Within r²SCAN, the GaP/Si(001) heterojunction with Al replacing an interfacial Si atom (1.69 × 10¹⁴ atoms per square centimeter) is found to have a segregation energy (from the interior of Si) of -1.04 eV.

Sb_Si substitutional impurity at the WSi₂(110)∥Si(001) interface (1.12 × 10¹⁴ atoms per square centimeter) was studied in HSE06 (remark: a nearly equal site gives another shift; the reference site may not be converged; an idealized interface; the same calculation in r2SCAN failed its lab check), where its segregation energy (from the interior of Si) equals -0.97 eV, its segregation energy (from the interior of WSi2) equals -2.41 eV and its partition energy (inside WSi2 less inside Si) equals 1.44 eV.

hydrogen in an interstitial site at the Si₀.₅Ge₀.₅(001)/C49-TiSi₂(010) interface (1.62 × 10¹⁴ atoms per square centimeter) was studied in HSE06 (remark: an idealized interface; the same calculation in r2SCAN failed its lab check), where its segregation energy (from the interior of Si0.5Ge0.5) equals -1.85 eV, its segregation energy (from the interior of C49-TiSi2) equals -1.04 eV, its partition energy (inside C49-TiSi2 less inside Si0.5Ge0.5) equals -0.81 eV and its shift of the electron barrier (doped less clean) equals 0.04 eV.

substitutional Ga on the Si site at the type-A CoSi₂/Si(111) interface (1.95 × 10¹⁴ atoms per square centimeter) was studied in r²SCAN (remark: the contact is strongly strained; an idealized interface; this method failed its lab check), where its segregation energy (from the interior of Si) equals -0.72 eV, its segregation energy (from the interior of CoSi2) equals -0.64 eV and its partition energy (inside CoSi2 less inside Si) equals -0.08 eV.

Within r²SCAN, O as an interstitial at the interface of Si0.5Ge0.5 on Si(001) (0.84×10¹⁴ per cm²) (remark: the alloy is an ordered stand-in) is found to have a segregation energy (from the interior of Si) of -0.07 eV, a segregation energy (from the interior of Si0.5Ge0.5) of 0.04 eV and a shift of the band offsets (Si0.5Ge0.5 less Si) of 0.01 eV.

As_Si substitutional impurity at the MoSi₂(110)∥Si(111) interface (1.95 × 10¹⁴ atoms per square centimeter) was studied in r²SCAN (remark: the contact is strongly strained; an idealized interface; this method failed its lab check), where its segregation energy (from the interior of Si) equals -0.57 eV, its segregation energy (from the interior of MoSi2) equals -1.21 eV and its partition energy (inside MoSi2 less inside Si) equals 0.65 eV.

Ge in place of Si at the interface of SiO2 on Si(111), graded model (1.95×10¹⁴ per cm²) was studied in HSE06 (remark: an idealized interface; this method failed its lab check), where its segregation energy (from the interior of Si) equals -0.03 eV and its potential step from the dopant (rise of SiO2's bands against Si's) equals -0.02 eV.

Within r²SCAN, In in place of Ga at the interface of Au(001) on GaAs(001) (0.78×10¹⁴ per cm²) (remark: an idealized interface; this method failed its lab check on Si and Ge) is found to have a segregation energy (from the interior of GaAs) of -0.30 eV and a shift of the electron barrier (doped less clean) of 0.01 eV.

Within r²SCAN, Sc in place of Al or Ga at the interface of Al0.25Ga0.75N on GaN(0001) (0.95×10¹⁴ per cm²) is found to have a segregation energy (from the interior of GaN) of -0.05 eV, a segregation energy (from the interior of Al0.25Ga0.75N) of 0.03 eV and a shift of the band offsets (Al0.25Ga0.75N less GaN) of 0.00 eV.

C substituting for Si at the Ag(111)/Si(111) interface (1.95 × 10¹⁴ atoms per square centimeter) was studied in r²SCAN (remark: an idealized interface; this method failed its lab check), where its segregation energy (from the interior of Si) equals -0.14 eV and its shift of the electron barrier (doped less clean) equals -0.06 eV.

Within r²SCAN, the Sb-on-N substitutional defect at the interface of AlN on (0001)-oriented GaN (0.71 × 10¹⁴ atoms per square centimeter) is found to have a segregation energy (from the interior of GaN) of 0.00 eV, a segregation energy (from the interior of AlN) of -1.81 eV and a shift of the band offsets (AlN less GaN) of -0.07 eV.

Within r²SCAN, NiSi₂(110)/Si(110) interface with Pt substituted for Ni (1.59 × 10¹⁴ atoms per square centimeter) (remark: another sort of site lies lower; an idealized interface; this method failed its lab check) is found to have a segregation energy (from the interior of NiSi2) of -0.36 eV and a shift of the electron barrier (doped less clean) of 0.01 eV.

germanium impurity on the gallium site at the ErAs(001)-on-GaAs(001) interface, arsenic-terminated (0.78 × 10¹⁴ atoms per square centimeter) was studied in r²SCAN (remark: the reference site may not be converged; an idealized interface; this method failed its lab check on Si and Ge), where its segregation energy (from the interior of GaAs) equals -0.73 eV.

Within HSE06, S in place of As at the interface of In0.5Al0.5As on In0.5Ga0.5As(001) (1.44×10¹⁴ per cm²) is found to have a segregation energy (from the interior of In0.5Ga0.5As) of 0.02 eV, a segregation energy (from the interior of In0.5Al0.5As) of -0.04 eV and a partition energy (inside In0.5Al0.5As less inside In0.5Ga0.5As) of 0.06 eV.

Within HSE06, NiSi₀.₅Ge₀.₅(010)/Si₀.₅Ge₀.₅(001) interface with Ir substituted for Ni (1.62 × 10¹⁴ atoms per square centimeter) (remark: an idealized interface; the same calculation in r2SCAN failed its lab check) is found to have a segregation energy (from the interior of NiSi0.5Ge0.5) of -0.34 eV and a shift of the electron barrier (doped less clean) of 0.05 eV.

Within r²SCAN, Ti→Pt substitution at the TiC(111)∥4H-SiC(0001) interface (3.05 × 10¹⁴ atoms per square centimeter) (remark: a lone dopant may differ; an idealized interface; this method failed its lab check on Si and Ge) is found to have a segregation energy (from the interior of TiC) of -2.07 eV and a shift of the electron barrier (doped less clean) of -0.38 eV.

Sb in place of Si at the interface of MoSi2(110) on Si(111) (0.49×10¹⁴ per cm²) was studied in r²SCAN (remark: the contact is strongly strained; an idealized interface; this method failed its lab check), where its segregation energy (from the interior of Si) equals -0.78 eV and its segregation energy (from the interior of MoSi2) equals -2.37 eV.